First-principles data

Formula  Space group  Functional  Result  observed
ordered Ta0.5Nb0.5N  Imm2  PBE  unit-cell parameter a 2.956 Å; b 5.782 Å; unit-cell parameter c 5.119 Å; ρ 11.46 g cm⁻³; mean NN distance 2.235 Å; minimum atomic pair distance r_min 2.234 Å  -
LaFeO3  Pm-3m  LDA  unit-cell parameter a 3.762 Å; ρ 7.572 g cm⁻³; mean NN distance 2.037 Å; mean La–neighbor distance (12 nearest neighbors) 2.660 Å  LaFeO3 (orthorhombic perovskite, Pbnm setting, Pnma): density = 6.656 g/cm³ (X-ray density)